Computed values

[HSE06 hybrid DFT] oxygen vacancy near the a-Al₂O₃/a-SiO₂ interface, depth in a-Al₂O₃ = 2.6 Å, relative to interface 1 (remark: one site in one model; shallow levels aren't counted; a nearby site is lower; a lower state of another sort isn't counted; a lower structure may be missing): stable charge with the Fermi level at the VBM of amorphous Al2O3 = 2 e, stable charge with the Fermi level at the CBM of amorphous Al2O3 = 0.00 e